First-principles data

* Co_4/β-Si3N4(10-10), NH2 density 4.5 nm⁻², NH density 4.5 nm⁻², lowest total energy among the structures sampled, no cluster-surface reaction: HSE06+D3(BJ)//r2SCAN+rVV10 (remark: the same calculation in r2SCAN+rVV10 missed its lab check; an atom lies within the surface) binding energy per atom relative to free atoms (positive = bound) 1.92 eV, binding energy relative to separate adsorbed clusters of 2 and 2 atoms (positive if bound) 1.10 eV